Calculated properties

NiAg2Cu4 in I4mm, no. 107, neutral Cu(Ni) defect, 35 atoms per supercell, pure elements as reference by HSE06 (remark: doubtful: it includes the strain energy of another functional's geometry) -> formation energy -0.24 eV
FeCo4 in P-3m1, (0001) surface, 20.2 Å film by PBEsol -> density of states within about 0.2 eV of the Fermi level 1.116 states/eV per atom, spin polarisation near the Fermi level -36.51 %, largest spin moment on one atom 2.137 μB